First-principles data

[B3LYP-D4/C-PCM with 12 explicit outer waters] [Zn(NH3)3(OH)]⁺ cation in water, four-coordinate tetrahedral, total spin 0: average bond distance between zinc and ammine nitrogen = 2.052 Å, mean bond length ⟨Zn–OH⟩ = 1.967 Å, H-bond count with outer waters (solute as donor) = 8, number of H-bonds accepted by the solute from the outer waters = 2